Calculated properties

We ran DD-r²SCAN on a S_O-Sn_Si pair in quartz (silicon(IV) oxide) [P3221, #154] (N↑ − N↓ equivalent to 0 μB at q = +2 and 1 μB at q = +1, higher-lying local minimum at q = +1) (remark: it has rearranged away from the named sites; one charge is never the lowest (negative U)) and found that its transition level ε(2+/+) measured from the VBM is 3.70 eV and its transition level ε(2+/+) measured down from the CBM is 6.88 eV.
When a Sc_Hf-H_i pair in monoclinic hafnium(IV) oxide (most stable geometry for each charge state) is calculated with r2SCAN (remark: the pair may not be bound; not checked against measurements), the transition level ε(0/2-) measured from the VBM is 3.56 eV, the linear pressure coefficient of ε(0/-2) − E_VBM is 20 meV/GPa and the rate of change with pressure of EC − ET for the (0/-2) level is -14 meV/GPa.
We ran HSE06 on Al_Hf in ordered Hf0.5Zr0.5O2 [Pc, #7] (total magnetic moment 1 μB for q = 0 and 0 μB for q = -1) (remark: the same atoms are lower as another defect) and found that its transition level ε(0/-) measured from the VBM is 1.05 eV and its transition level ε(0/-) measured down from the CBM is 4.56 eV.
We ran r2SCAN on Ti_Zr in monoclinic zirconium(IV) oxide (total magnetic moment 0 μB for q = 0 and 1 μB for q = -1) (remark: this method missed its lab check) and found that its transition level ε(0/-) measured from the VBM is 3.34 eV and its transition level ε(0/-) measured down from the CBM is 0.82 eV.
When OH substituting for Te in freestanding monolayer 2H-WTe2 is calculated with rev-vdW-DF2 (remark: the same atoms are lower as another defect; such values missed their lab check), the transition level ε(+/0) measured from the VBM is 0.56 eV, the transition level ε(+/0) measured down from the CBM is 0.53 eV, the vacuum-referenced (+1/0) charge transition level is -4.33 eV, the transition level ε(0/-) measured from the VBM is 1.12 eV, the transition level ε(0/-) measured down from the CBM is -0.02 eV and the vacuum-referenced (0/-1) charge transition level is -3.78 eV.
When a Ge_Ga-Mn_Ga pair in gallium mononitride (most stable geometry for each charge state) is calculated with r2SCAN (remark: not checked against measurements), the transition level ε(+/0) measured from the VBM is 1.03 eV, the linear pressure coefficient of ε(+1/0) − E_VBM is 12 meV/GPa and the rate of change with pressure of EC − ET for the (+1/0) level is 24 meV/GPa.
We ran DD-r²SCAN on La on Al's site next to Si on Al's site in α-Al2O3 [R-3c] (in its lowest form at each charge) (remark: its two charges lie on unlike sites or axes; not checked against measurements) and found that its transition level ε(+/-) measured from the VBM is 8.31 eV, its linear pressure coefficient of ε(+1/-1) − E_VBM is 41 meV/GPa and its rate of change with pressure of EC − ET for the (+1/-1) level is 9 meV/GPa.
We ran HISS on a S_C-C_i pair in 4H-carborundum (h configuration on the C sublattice, M(q = +1) = 1 μ_B, M(q = 0) = 0 μ_B, with the q = 0 state metastable) (remark: this method missed its lab check) and found that its transition level ε(+/0) measured from the VBM is 2.02 eV and its transition level ε(+/0) measured down from the CBM is 1.66 eV.
We ran r²SCAN with HSE06 band edges on Pd_Si in zircon-type ZrSiO4 (remark: less sure for a partly filled d or f shell; the host's gap may be too narrow) and found that its transition level ε(+/0) measured from the VBM is 1.43 eV, its transition level ε(+/0) measured down from the CBM is 5.02 eV, its transition level ε(0/-) measured from the VBM is 2.38 eV, its transition level ε(0/-) measured down from the CBM is 4.07 eV, its transition level ε(-/2-) measured from the VBM is 3.65 eV and its transition level ε(-/2-) measured down from the CBM is 2.79 eV.
When Pt_i in gallium monophosphide is calculated with r²SCAN with HSE06 band edges (remark: a lower state may be missing; spin-orbit coupling matters here, and is left out; less sure for a partly filled d or f shell), the transition level ε(+/0) measured from the VBM is 0.45 eV and the transition level ε(+/0) measured down from the CBM is 1.81 eV.
We ran G0W0 from r²SCAN + r²SCAN relaxation energies on K_Ge in zinc-blende Ge0.5Si0.5 [F-43m, #216] (remark: not converged with the cell's size; a charge may not be stable; not checked against measurements) and found that its transition level ε(+/0) measured from the VBM is 0.12 eV.